PBEsol gives Fe5NiPd3Pt (space group No. 99) a density of states within about 0.2 eV of the Fermi level of 0.691 states/eV per atom, a spin polarisation near the Fermi level of -53.64 %, a shear modulus (Hill average) of 97.33 GPa, a Young's modulus (Hill average) of 252.3 GPa, an elastic constant C11 of 380.8 GPa and an elastic constant C12 of 80.42 GPa.

LDA predicts that neutral Tl on the Cs site (TlCs) in Cl6Cs2MnTl (space group No. 225) (supercell size: 40 atoms) has a density of states within about 0.4 eV of the Fermi level of 0.179 states/eV per atom, a spin polarisation near the Fermi level of 99.76 %, a net spin moment of the cell of 16 μB and a largest spin moment on one atom of 3.687 μB.